HSE06 gives KAlSe$_{2}$ (space group #140) (+1.2% biaxial strain parallel to (001)) a strain component in the direction normal to (001) of -0.204 %.